We ran DFT-r2SCAN on rhombohedral W7In8Se14S8 [#146] and found that its shear modulus is 14 GPa and its Young's modulus (Y) is 36 GPa.